First-principles data

crystal & case & method & remark & result \\
\hline
V_O defect in the interface region of GeO₂ on Ge(001) & 0.6 Å into the amorphous GeO2 from interface 1, total charge 0, reaction: Ge-Ge + H2O → Ge-OH + H-Ge & RPBE & one path at one site in one model; an end point may not be fully relaxed; may include a change elsewhere in the stack; not checked against measurements & activation energy for the reverse reaction, E_a,r 0.85 eV \\
CH₃CH* → CH₂CH* + H* on Mo(321) & - & optB88-vdW//rev-vdW-DF2 & the same calculation in rev-vdW-DF2 missed its lab check & activation energy (E_a) relative to the adsorbed reactant state 0.15 eV \\
amorphous Si3N4 with 4.3 F and 4.3 NH per nm² & band of the N-H stretch of NH bonded to two Si (3 modes per cell), 1.2 nm² supercell & r²SCAN+rVV10 & one small patch, and a learned potential made the glass & average length of the stretching bonds 1.011 Å; longitudinal interatomic force constant (Cartesian IFC) of the bond 42.6 eV/Å² \\
layer of C atoms adsorbed on Sc/Si-terminated ScSi(010) (lattice constants c < a < b) & 1.16 nm² surface supercell & rev-vdW-DF2 & not checked against measurements; lies above a mixture of thinner and denser layers in rev-vdW-DF2 & ΔE_f per adsorbate at 3.4 nm^-2 vs. CH₄(g) and H₂(g), mean 2.19 eV; ΔE_f per adsorbate at 5.2 nm^-2 vs. CH₄(g) and H₂(g), mean 2.18 eV \\
reaction Co(Me-amd)* + H* → Co* + HMe-amd* on Co/Si-terminated CoSi(100) & HMe-amd: N,N'-dimethylacetamidine, Me-amd: N,N'-dimethylacetamidinate & RPBE//rev-vdW-DF2 & the saddle is only one stage's, and another may be higher; DFT didn't follow the whole path & activation energy relative to the separately adsorbed reactants 1.74 eV \\
gas-phase reaction SiH3F → SiH2F + H & - & ωB97M-V//PBE0-D3(BJ) & not checked against measurements & enthalpy change for the reaction at 298 K 395.2 kJ/mol \\
hydroxylated α-Al2O3(0001), with 15.3 bridging OH per nm² & O atom (in F4HMoO; bonded to H and Mo; accepting 2 H bonds from O) of the adsorbed product of the step O-MoF5* + H2O → O-MoF4(OH)* + HF (earlier: MoF6 binds at O-H and loses F as HF), coverage 0.73 per nm² & HSE06 ΔSCF on r²SCAN+rVV10 geometries & its lab check passed, but had no case like this; the product may have lower forms; less sure, as electrons probably drifted into a level that the hole pulls down & O 1s binding energy (referenced to the vacuum level of the adsorbate-free surface, calibrated to one measured line) 536.97 eV; O 1s core-level shift with respect to the substrate line 2.82 eV \\
hydrogen interstitial close to the amorphous HfO₂/amorphous In₃GaZn₂O₈ interface & within amorphous In₃GaZn₂O₈, 3.0 Å off interface 1, attached to 1 O in charge state q = +1, to 1 Ga and 1 In in charge state q = -1 & r2SCAN & one site in one model; the same calculation in HSE06 missed its lab check & U_eff (q = 0) -3.50 eV \\